Calculated properties

| formula | space group | theory | colour parameter L* | CIELAB a* | b* value | C* value in CIELAB color space |
|---|---|---|---|---|---|---|
| hexagonal Rh3Sm | P63/mmc, No. 194 | DFT (r2SCAN) | 85 | 0.00 | 6 | 6 |
| cubic Zn4AgPd | F-43m, No. 216 | DFT (r2SCAN) | 81 | -5 | -2 | 5 |
| TiPdSi | Pnma | DFT (r2SCAN) | 78 | 1 | 1 | 2 |
| tetragonal AlCa2Si2 | P4/mbm, No. 127 | DFT (r2SCAN) | 74 | -6 | -2 | 7 |
| orthorhombic GaZn2Sc | Cmcm, No. 63 | DFT (r2SCAN) | 77 | 3 | 5 | 6 |
| LaNiAs2 | P4/nmm | DFT (r2SCAN) | 75 | -3 | 5 | 5 |
| rhombohedral Cu3Ba2 | R-3m, No. 166 | DFT (r2SCAN) | 70 | 6 | 2 | 6 |
| tetragonal Sn4Rh | I41/acd, No. 142 | DFT (r2SCAN) | 83 | 0.00 | -1 | 1 |
| Sr2Au3Ga4Sn | P-4m2 | DFT (r2SCAN) | 82 | 0.00 | 6 | 6 |
| orthorhombic Bi3Ni | Pnma, No. 62 | r2SCAN+rVV10 | 80 | 1 | -1 | 1 |
| hexagonal SnInSc4N2 | P-6m2, No. 187 | DFT (r2SCAN) | 76 | 2 | 8 | 8 |
| tetragonal ZnNi3Ca2Ge4 | P-4m2, No. 115 | DFT (r2SCAN) | 77 | 2 | 16 | 16 |